At the DFT-LDA level, h-BN-like ZnO with 8.33% Cd substitution on the cation sublattice, layers constrained to be planar (lattice-matched in plane to wurtzite (0001), biaxially strained by +1%, one SQS supercell (Zn44Cd4O48)) (remark: not checked against measurements) shows an energy relative to the wz film of 209.5 meV per formula unit.